First-principles data

Q: What does r2SCAN + T-matrix and Boltzmann transport give for N_C in diamond (carbon) (zero net charge, N↑ − N↓ = 1) (remark: this method missed its lab check; leaves out scattering by the defect's spin or reorientation)?
A: The n_defect for a 10% reduction in κ_L at room temperature is 5.6e+18 per cm³ and the n_defect for a 50% reduction in κ_L at room temperature is 8.4e+19 per cm³.

Task: estimate the r2SCAN + T-matrix and Boltzmann transport result for C_Al in w-aluminium nitride (charge state -1, off-center C, phonon-carrier scattering neglected, directionally averaged) (remark: this method missed its lab check on dopants that give free carriers; the defect's scattering is probably a little low).
Answer: n_defect for a 10% reduction in κ_L at room temperature 8e+18 per cm³ and n_defect for a 50% reduction in κ_L at room temperature 1.2e+20 per cm³

Task: estimate the PBEsol (partly with r2SCAN force constants) + T-matrix and Boltzmann transport result for O_Si in diamond cubic elemental silicon in No. 227 (spin-1/2 defect with net charge -1, off-site O in a vacancy-interstitial-type geometry, free-carrier scattering omitted) (remark: the same calculation in r2SCAN missed its lab check on dopants that give free carriers; leaves out scattering by the defect's spin or reorientation; from a small supercell, whose images affect the defect strongly; rough, as an atom is too loosely held to be harmonic; sensitive to a small gap between the defect's levels).
Answer: n_defect for a 10% reduction in κ_L at room temperature 2e+18 per cm³ and n_defect for a 50% reduction in κ_L at room temperature 3.9e+19 per cm³

Q: What does HSE06 (partly with r2SCAN force constants) + T-matrix and Boltzmann transport give for a vacancy on the O sublattice of ZnInGaO4 (IGZO) in No. 160 (orientationally averaged, ordered configuration, Zn1In3-coordinated O site, defect charge +2, scattering by free carriers not included) (remark: the same calculation in r2SCAN missed its lab check on dopants that give free carriers; the defect's scattering is probably a little low; the real, disordered material conducts heat much less well; a lower structure may have been missed; this charge state may not be the stable one)?
A: The n_defect for a 10% reduction in κ_L at room temperature is 4.2e+19 per cm³ and the n_defect for a 50% reduction in κ_L at room temperature is 7.9e+20 per cm³.